Computed values

formula & system & theory & net atomic charge of P from Bader analysis, defect charge state +1 [e] & net atomic charge of P from Bader analysis, defect charge state -1 [e] \\
\hline
luzonite-type Ga$_{3}$AlAs$_{4}$ & point defect P$_{\mathrm{i}}$, alloy with ordered site occupancies & r2SCAN & -0.48 & -1.06 \\